DFT results

When intermetallic CaY<sub>8</sub> (I4/mmm) is calculated with r2SCAN meta-GGA, the calculated band gap E<sub>g</sub> is 0.00 eV.

We ran r²SCAN+rVV10 on Y4SnPTe2 (P2/m) (remark: metallic, and in good metals electrons carry most of the heat) and found that its B/G is 1.58, its longitudinal elastic wave velocity (v<sub>l</sub>) is 4.70 km s⁻¹, its shear wave velocity is 2.76 km s⁻¹, its average elastic wave velocity v<sub>m</sub> is 3.06 km s⁻¹, its θ<sub>D</sub> is 301 K and its minimum lattice contribution to the thermal conductivity is 0.62 W/(m K).

We ran r2SCAN meta-GGA on intermetallic MgRh<sub>4</sub>In<sub>3</sub> (I4/mmm) and found that its average interband ε₂ between 800 and 2500 nm is 22.

When titanium chromium zinc carbide (Ti<sub>2</sub>Cr<sub>4</sub>Zn<sub>3</sub>C<sub>3</sub>) (C2/c) is calculated with r2SCAN meta-GGA, the mean net atomic charge of Ti from Bader analysis is 1.56 e, the mean net atomic charge of Cr from Bader analysis is 0.90 e, the mean net atomic charge of Zn from Bader analysis is -0.53 e and the mean net atomic charge of C from Bader analysis is -1.71 e.

When strontium palladium aluminum phosphide (Sr<sub>2</sub>Pd<sub>6</sub>AlP) (R-3m) is calculated with r2SCAN meta-GGA, the mean net atomic charge of Sr from Bader analysis is 1.45 e, the mean net atomic charge of Pd from Bader analysis is -0.75 e, the mean net atomic charge of Al from Bader analysis is 1.81 e and the mean net atomic charge of P from Bader analysis is -0.22 e.

When MgMnGe<sub>2</sub>O<sub>6</sub> (C2/c) is calculated with r²SCAN+U, the second-order elastic constant C<sub>46</sub> is 17.2 GPa.

When intermetallic La<sub>2</sub>Rh<sub>2</sub>Sn (C2/c) is calculated with r2SCAN meta-GGA, the lanthanum electric field gradient (V<sub>zz</sub>) is 9.16 ×10²¹ V/m², the asymmetry parameter of the electric field gradient at La is 0.94, the modulus of the lanthanum nuclear quadrupole coupling e²Qq/h is 45.6 MHz, the highest-frequency La NQR line is 8.85 MHz, the rhodium electric field gradient (V<sub>zz</sub>) is 13.0 ×10²¹ V/m² and the asymmetry parameter of the electric field gradient at Rh is 0.35.

When Hf6Fe5Cu (Immm) is calculated with r2SCAN meta-GGA, the 5d-projected local density of states at the Fermi level per eV per hafnium atom is 0.38, the 3d-projected local density of states at the Fermi level per eV per iron atom is 0.32 and the 3d-projected local density of states at the Fermi level per eV per copper atom is 0.17.

We ran HSE06 hybrid DFT on NaCeAgS3 (P21/m) and found that its calculated band gap E<sub>g</sub> is 1.68 eV.

When Ni(OH)2 (Cm) is calculated with r²SCAN+U, the m<sub>e</sub>* (DOS) is 0.51 m_e, the effective density of states for electrons at room temperature is 9e+18 cm⁻³, the energy distance to the next-lowest conduction band with the same spin orientation is 0.40 eV, the m<sub>h</sub>* is 2.5 m_e, the effective hole mass for density of states calculations is 4.5 m_e and the effective DOS N<sub>v</sub> (T = 300 K) is 2.4e+20 cm⁻³.

We ran r2SCAN meta-GGA on intermetallic CaRuIn<sub>5</sub> (P4/mmm) and found that its g(E<sub>F</sub>) is 0.46 per eV per atom.

When Ca<sub>6</sub>N<sub>3</sub>Br<sub>2</sub>F (P-3m1) is calculated with r2SCAN meta-GGA, the mean net atomic charge of Ca from Bader analysis is 1.45 e, the mean net atomic charge of N from Bader analysis is -2.03 e, the mean net atomic charge of Br from Bader analysis is -0.84 e and the mean net atomic charge of F from Bader analysis is -0.91 e.

We ran r2SCAN meta-GGA on intermetallic CrMnAl<sub>2</sub> (P4mm) and found that its minimum Cr–Mn interatomic distance is 2.57 angstrom, its minimum Cr–Al interatomic distance is 2.60 angstrom and its minimum Mn–Al interatomic distance is 2.60 angstrom.

When defect chalcopyrite MnGa<sub>2</sub>Se<sub>4</sub> is calculated with r2SCAN meta-GGA, the B/G is 1.82, the longitudinal elastic wave velocity (v<sub>l</sub>) is 3.75 km s⁻¹, the shear wave velocity is 2.11 km s⁻¹, the average elastic wave velocity v<sub>m</sub> is 2.35 km s⁻¹, the θ<sub>D</sub> is 238 K and the minimum lattice contribution to the thermal conductivity is 0.52 W/(m K).

We ran r2SCAN meta-GGA on zirconium niobium arsenide (ZrNbAs) (Pnma) and found that its perceptual lightness L* is 78, its CIELAB a* is -1, its b* value is 4 and its C* value in CIELAB color space is 4.

When intermetallic ScIr<sub>2</sub>Ga (Fm-3m) is calculated with r2SCAN meta-GGA, the interband contribution to ε<sub>2</sub> at 0.5 eV is 39, the interband contribution to ε<sub>2</sub> at 0.75 eV is 29, the interband contribution to ε<sub>2</sub> at 1 eV is 30, the interband contribution to ε<sub>2</sub> at 1.25 eV is 33, the interband contribution to ε<sub>2</sub> at 1.5 eV is 32 and the interband contribution to ε<sub>2</sub> at 2 eV is 29.

When LaPt2Ga (Pnma) is calculated with r2SCAN meta-GGA, the real part of the dielectric function at 633 nm is -0.58 and the imaginary part of the dielectric function at 633 nm is 23.

We ran r²SCAN+rVV10 on yttrium palladium telluride (Y<sub>6</sub>PdTe<sub>5</sub>) (C2/m) and found that its perceptual lightness L* is 56, its CIELAB a* is 6, its b* value is -2 and its C* value in CIELAB color space is 6.

We ran r2SCAN meta-GGA on intermetallic Sc<sub>4</sub>MgCu<sub>3</sub> (Pmmm) and found that its mean net atomic charge of Sc from Bader analysis is 1.37 e, its mean net atomic charge of Mg from Bader analysis is 1.03 e and its mean net atomic charge of Cu from Bader analysis is -1.93 e.

We ran r2SCAN meta-GGA on GaGe<sub>2</sub>Si (I-42d) and found that its 4s-projected local density of states at the Fermi level per eV per gallium atom is 0.014, its 4p-projected local density of states at the Fermi level per eV per gallium atom is 0.51, its 4s-projected local density of states at the Fermi level per eV per germanium atom is 0.015, its 4p-projected local density of states at the Fermi level per eV per germanium atom is 0.59 and its 3p-projected local density of states at the Fermi level per eV per silicon atom is 0.24.

When Bi<sub>2</sub>Cu(SeO<sub>3</sub>)<sub>4</sub> (P2<sub>1</sub>/c) is calculated with r²SCAN+U, the μ<sub>0M</sub> is 0.040 T.

When intermetallic La<sub>8</sub>Al<sub>2</sub>Sn (Immm) is calculated with r2SCAN meta-GGA, the calculated energy gap including spin-orbit interaction is 0.00 eV.

We ran r2SCAN meta-GGA on calcium cobalt rhodium boride (Ca<sub>2</sub>Co<sub>3</sub>Rh<sub>2</sub>B<sub>4</sub>) (Fmmm) and found that its bulk resistivity times mean free path along the axis where the product is largest is 24.6 ×10⁻¹⁶ Ω m².

We ran r²SCAN+U on CaCoF5 (C2/m) and found that its ⟨μ<sub>spin</sub>(Co)⟩ including induced moments is 4 μ_B.

When barium rhodium phosphide (BaRh<sub>4</sub>P<sub>2</sub>) (P4<sub>2</sub>/mnm) is calculated with r2SCAN meta-GGA, the spectral width of the indefinite-permittivity range is 0.00 eV and the average interband ε₂ between 800 and 2500 nm is 35.

As measured, Ba2CaCu2HgO6 (Hg-1212, P4/mmm) has a bulk modulus of 84 GPa (optimally doped). When Ba<sub>2</sub>CaCu<sub>2</sub>HgO<sub>6</sub> (Hg1212) is calculated with r2SCAN meta-GGA, the first-order pressure coefficient of the electronic gap is 2.2 meV/GPa, the calculated dE_g/d ln V is -0.18 eV, the calculated direct-gap volume deformation potential a<sub>V</sub> is -1.34 eV, the d ln M/d ln V is 0.16 and the inverse volume compressibility is 83.9 GPa.

When MgRh4B4 (P42/nmc) is calculated with r2SCAN meta-GGA, the mean net atomic charge of Mg from Bader analysis is 1.69 e, the mean net atomic charge of Rh from Bader analysis is -0.39 e and the mean net atomic charge of B from Bader analysis is -0.03 e.

We ran r2SCAN meta-GGA on Y2Zn5Ga (Cmcm) and found that its electron occupation of the 4d subshell per yttrium atom is 2.5, its band center ε_4d − E<sub>F</sub> of occupied Y states is -2.00 eV, its electron occupation of the 3d subshell per zinc atom is 9.9, its band center ε_3d − E<sub>F</sub> of occupied Zn states is -7.39 eV, its electron occupation of the 4s subshell per gallium atom is 1.3 and its band center ε_4s − E<sub>F</sub> of occupied Ga states is -6.45 eV.

We ran r2SCAN meta-GGA on Ni2Rh7 (P-31m) and found that its largest on-site spin moment (sphere-integrated) is 1.01 μ_B.

We ran r2SCAN meta-GGA on intermetallic MgAu<sub>5</sub> (C2/m) and found that its shear modulus G is 24.4 GPa, its modulus of elasticity in tension is 69.1 GPa, its transverse contraction ratio is 0.41, its mass density is 16 g/cm^3, its inverse volume compressibility is 135 GPa and its A^U is 0.78.

We ran r2SCAN meta-GGA on LiBS3 (Pnma) and found that its average atomic basin volume of lithium from Bader analysis is 3.6 Å3, its average atomic basin volume of boron from Bader analysis is 3.9 Å3 and its average atomic basin volume of sulfur from Bader analysis is 24.3 Å3.

We ran r2SCAN meta-GGA on molybdenum boride (Mo<sub>5</sub>B<sub>3</sub>) (I4/mcm) and found that its bulk resistivity times mean free path along the axis where the product is largest is 9.43 ×10⁻¹⁶ Ω m².